Computed values

Q: What does PBEsol on r2SCAN+rVV10 geometries give for a zero-bias MIM junction of FE ZrO2(001) (Pca2_1) with Mo(110) on both sides (8 cation planes thick, bcc Mo strained to fit the film, abrupt single-domain model, polarization counted from cubic fluorite, with 1 O added for each outermost cation at its top interface) (remark: not checked against measurements; an energy is sensitive to the k-mesh)?
A: The ΔE (Pup state minus P_down state) is -0.30 J/m^2.

Task: estimate the RPBE on r2SCAN+rVV10 geometries result for (001)-oriented polar orthorhombic ZrO2 (space group Pca2_1) between short-circuited titanium-terminated TiN(111) electrodes (8 cation planes thick, rock-salt TiN strained to fit the film, abrupt single-domain model, polarization counted from cubic fluorite, with 1/2 O removed and 1/2 F added for each outermost cation at its top interface) (remark: not checked against measurements).
Answer: ΔE (Pup state minus P_down state) -0.32 J/m^2